DFT results

compound & symmetry & case & method & result \\
\hline
Ga$_{5}$AlN$_{3}$P$_{3}$ & No. 156 & O substituting for N (next to 3 Al and 1 Ga), 1-in-9 replacement & DFT (PBE) & lattice parameter along the a axis 3.581 angstrom; c-axis length 17.42 angstrom; ⟨d$_{NN}$⟩ (dopant site, 4-fold coordination) 2.221 angstrom; relative change in volume per atom 2.365 % \\
Pt$_{2}$S$_{2}$SeTe & No. 156 & neutral Pt-on-Se antisite, 24 atoms/cell & rev-vdW-DF2 & average displacement of first-nearest-neighbor atoms away from the defect site -0.044 angstrom; largest displacement of a host atom 0.210 angstrom \\